Calculated properties

| Formula | experiment | Method | Remark | Result |
|---|---|---|---|---|
| interface between BePt and a-SiO2 | - | r²SCAN with HSE06 band edges | a learned potential made the glass; doubtful | Schottky barrier Φ_p 4.71 eV |
| interface between PtRu and a-HfSiO4 | - | r²SCAN with HSE06 band edges | a learned potential made the glass; doubtful | Schottky barrier Φ_p 3.63 eV |
| Cmcm ScGe(001) on R3m Sb2TeSe2(0001) | - | r²SCAN+rVV10 with HSE06 band edges | this method failed a lab check: a barrier's change between two metals on one substrate | Schottky barrier Φ_p 0.713 eV |
| interface between Pd3Ta and a-Al2O3 | - | r²SCAN with HSE06 band edges | a learned potential made the glass; doubtful | Schottky barrier Φ_p 3.84 eV |
| interface between La and a-HfO2 | - | r²SCAN with HSE06 band edges | a learned potential made the glass; doubtful | Schottky barrier Φ_p 4.65 eV |
| interface between AlRh and a-HfO2 | - | r²SCAN with HSE06 band edges | a learned potential made the glass; doubtful | Schottky barrier Φ_p 3.88 eV |
| interface between TaSi3 and a-Al2O3 | - | r²SCAN with HSE06 band edges | a learned potential made the glass; doubtful | Schottky barrier Φ_p 4.22 eV |
| Au3Ti on amorphous ZrO2 | - | r²SCAN with HSE06 band edges | a learned potential made the glass; doubtful | Schottky barrier Φ_p 3.77 eV |
| monolayer BiOCl on TiN(100) | - | r²SCAN+rVV10 with HSE06 band edges | this method failed a lab check: a barrier's change between two contacts, against spectra | Schottky barrier Φ_p 4.12 eV |
| GaN with an a-P2Ti2O9 overlayer | - | r²SCAN with hybrid band edges | a learned potential made the glass | valence-band edge of GaN above that of P2Ti2O9 1.43 eV |
| Pd3Hf on amorphous Al2O3 | - | r²SCAN with HSE06 band edges | a learned potential made the glass; doubtful | Schottky barrier Φ_p 3.98 eV |
| GaN with an a-B2Ti2O7 overlayer | - | r²SCAN with hybrid band edges | a learned potential made the glass | valence-band edge of GaN above that of B2Ti2O7 1.61 eV |
| amorphous Si0.7La0.3O1.13N0.48 on 4H-SiC | - | r²SCAN with hybrid band edges | a learned potential made the glass | valence-band edge of 4H-SiC above that of Si0.7La0.3O1.13N0.48 0.601 eV |
| GaN with an a-HfO2 overlayer | the interface of GaN with HfO2: valence band offset 0.3 eV (in size) | r²SCAN with hybrid band edges | a learned potential made the glass | valence-band edge of GaN above that of HfO2 1.02 eV |
| interface between PtY and a-ZrO2 | - | r²SCAN with HSE06 band edges | a learned potential made the glass; doubtful | Schottky barrier Φ_p 4.23 eV |
| interface between AlBa and a-HfSiO4 | - | r²SCAN with HSE06 band edges | a learned potential made the glass; doubtful | Schottky barrier Φ_p 5.27 eV |